| Formula | Symmetry | Method | ΔHf [eV/atom] |
|---|---|---|---|
| ordered Hf0.75Ti0.25N | No. 221 | PBEsol | -1.86 |
| La2Ti4O11 | R-3c | r²SCAN | -3.47 |